Calculations on Ni₂ZnGe (No. 123) with HSE yield a calculated energy gap of 0.00 eV.

Calculations on CdGa₄P₄S (No. 160) with PET-OMAD-S (machine-learned potential) yield a lowest zone-center optical phonon frequency (negative if imaginary) of 41.74 1/cm, a mean κ_lat (T = 300 K) of 21.12 W/(m·K), a lattice contribution to the thermal conductivity normal to the c axis at room temperature of 26.20 W/(m·K), a c-axis κ_lat at room temperature of 10.96 W/(m·K) and an average lattice thermal conductivity of the isotopically pure crystal at room temperature of 22.53 W/(m·K).

With r²SCAN, we obtain for Sr2OPo (P4/nmm) (+1.5% shear strain between [001] and [110]) (remark: without LO-TO splitting) an ω_max(Γ) of 383 1/cm.

Calculations on Cs₅HBr₃F (No. 8) with SevenNet-l3i5 (machine-learned potential) yield an average volume per atom of 43.0 Å^3/atom.